Crystal & Symmetry & Functional & Result \\
\hline
triclinic C$_8$H$_{18}$Cl$_4$Si$_2$ & P$\bar{1}$ & r2SCAN+rVV10 & mean Bader basin volume V$_{Bader}$ of Si 8.6 Å^3; mean Bader basin volume V$_{Bader}$ of C 9.6 Å^3; mean Bader basin volume V$_{Bader}$ of H 7.1 Å^3; mean Bader basin volume V$_{Bader}$ of Cl 33.5 Å^3 \\
triclinic C$_{16}$H$_{18}$Cl$_2$N$_2$Pd & P$\bar{1}$ & r2SCAN+rVV10 & mean Bader basin volume V$_{Bader}$ of N 11.7 Å^3; mean Bader basin volume V$_{Bader}$ of H 6.3 Å^3; mean Bader basin volume V$_{Bader}$ of Pd 18.8 Å^3; mean Bader basin volume V$_{Bader}$ of C 10.1 Å^3; mean Bader basin volume V$_{Bader}$ of Cl 31.5 Å^3 \\
monoclinic C$_8$H$_7$KS$_2$ & P2$_1$/c & r2SCAN+rVV10 & mean Bader basin volume V$_{Bader}$ of K 21.0 Å^3; mean Bader basin volume V$_{Bader}$ of C 10.9 Å^3; mean Bader basin volume V$_{Bader}$ of H 6.7 Å^3; mean Bader basin volume V$_{Bader}$ of S 32.8 Å^3 \\
hexagonal BaCaS$_2$ & P6$_3$/mmc & r2SCAN+rVV10 & mean Bader basin volume V$_{Bader}$ of Ba 27.0 Å^3; mean Bader basin volume V$_{Bader}$ of Ca 13.8 Å^3; mean Bader basin volume V$_{Bader}$ of S 33.9 Å^3 \\
tetragonal O$_4$PdRa$_2$ & I4/mmm & r2SCAN & mean Bader basin volume V$_{Bader}$ of Ra 26.3 Å^3; mean Bader basin volume V$_{Bader}$ of Pd 11.1 Å^3; mean Bader basin volume V$_{Bader}$ of O 13.2 Å^3 \\
orthorhombic CaIn$_4$Mg & Immm & r2SCAN & mean Bader basin volume V$_{Bader}$ of Ca 16.2 Å^3; mean Bader basin volume V$_{Bader}$ of Mg 9.4 Å^3; mean Bader basin volume V$_{Bader}$ of In 32.9 Å^3 \\
monoclinic Au$_3$Ba$_6$Zn & P2$_1$/m & r2SCAN & mean Bader basin volume V$_{Bader}$ of Ba 40.1 Å^3; mean Bader basin volume V$_{Bader}$ of Au 44.9 Å^3; mean Bader basin volume V$_{Bader}$ of Zn 46.6 Å^3 \\
hexagonal RuSc$_3$Te$_2$Zr$_3$ & P$\bar{6}$2m & r2SCAN & mean Bader basin volume V$_{Bader}$ of Sc 12.1 Å^3; mean Bader basin volume V$_{Bader}$ of Zr 20.4 Å^3; mean Bader basin volume V$_{Bader}$ of Ru 30.3 Å^3; mean Bader basin volume V$_{Bader}$ of Te 32.2 Å^3 \\
ZrVAs & P21/m & r2SCAN & mean Bader basin volume V$_{Bader}$ of Zr 15.1 Å^3; mean Bader basin volume V$_{Bader}$ of V 13.2 Å^3; mean Bader basin volume V$_{Bader}$ of As 21.9 Å^3 \\
monoclinic BaMgSe$_4$Si & P2$_1$/m & r2SCAN+rVV10 & mean Bader basin volume V$_{Bader}$ of Ba 27.8 Å^3; mean Bader basin volume V$_{Bader}$ of Mg 6.8 Å^3; mean Bader basin volume V$_{Bader}$ of Si 7.9 Å^3; mean Bader basin volume V$_{Bader}$ of Se 36.0 Å^3 \\
monoclinic CePbRb$_2$Se$_4$ & P2/m & r2SCAN+rVV10 & mean Bader basin volume V$_{Bader}$ of Rb 29.0 Å^3; mean Bader basin volume V$_{Bader}$ of Pb 26.1 Å^3; mean Bader basin volume V$_{Bader}$ of Ce 20.1 Å^3; mean Bader basin volume V$_{Bader}$ of Se 38.5 Å^3 \\
W3Ru3Pt2 & Pmmm & r2SCAN & mean Bader basin volume V$_{Bader}$ of W 13.5 Å^3; mean Bader basin volume V$_{Bader}$ of Ru 14.3 Å^3; mean Bader basin volume V$_{Bader}$ of Pt 17.0 Å^3 \\